Simulation summary

- Hf₂TiS₆ in C2/m, ultrathin sheet, layer number N = 1: PET-MAD-S 1.6+D3(BJ) (machine-learned potential) cleavage energy 0.38 J/m²
- rhombohedral bismuth triselenide in R-3m, ultrathin sheet, layer number N = 1: PBE+D3(BJ) cleavage energy 0.41 J/m²
- HfZrS₂Se₂ in Cm, ultrathin sheet, layer count 2: optB88-vdW cleavage energy 0.39 J/m²
- ordered GeS₀.₅Se₀.₅ in Pmc2₁, ultrathin sheet, layer number N = 1: rVV10 cleavage energy 0.50 J/m²
- W₂MoS₄Se₂ in Cm, ultrathin sheet, layer count 2: PET-OMat-S+D3(BJ) (machine-learned potential) cleavage energy 0.55 J/m²
- InGaSSe in R3m, ultrathin sheet, layer count 2: DFT (LDA) cleavage energy 0.18 J/m²
- SnSb₂Te₄ in R-3m, ultrathin sheet, layer number N = 1: rVV10 cleavage energy 0.45 J/m²
- ordered Bi₂Se₀.₅Te₂.₅ in P2/m, ultrathin sheet, layer count 2: PET-OMat-S+D3(BJ) (machine-learned potential) cleavage energy 0.42 J/m²